Calculated properties

the gas-phase reaction CoCl2 + SiH4 → CoHCl + SiH3Cl by ωB97M-V//PBE0-D3(BJ) (remark: not checked against measurements; oxidative addition wasn't searched) => apparent enthalpy barrier of the single step at 298 K, relative to infinitely separated reactants 75.0 kJ/mol, ΔG^‡ at 298 K, 1 bar for one step, referenced to isolated reactants 108 kJ/mol, ΔG^‡ at 500 K, 1 bar for one step, referenced to isolated reactants 133 kJ/mol, ΔG^‡ at 700 K, 1 bar for one step, referenced to isolated reactants 157 kJ/mol